Computed values

rev-vdW-DF2//r2SCAN+rVV10 run on fluorinated w-ZnO(10-10) (11.9 F/nm²), ligand transfer F* + BF2Cl → Cl* + BF3, which hands Cl to a top Zn atom (originally bonded to 4 F and 1 O), 1.34 nm² surface cell (remark: r2SCAN+rVV10 missed its lab check on barriers; no saddle was found; the barrier from the intact adsorbed state is unknown; the surface is metastable, as it has a lower form) finished: highest overall barrier between any state and a later state, with the desorption step counted = 0.57 eV
RPBE on rescaled rev-vdW-DF2 geometries run on out-diffusion of nitrogen at the stepped (211) surface of rhodium, 1.4 N/nm², most stable site at 2.15–4.3 Å depth → most stable site at depth ≤ 2.15 Å (remark: the same calculation in rev-vdW-DF2 missed its lab check) finished: zero-point-exclusive overall barrier height = 1.07 eV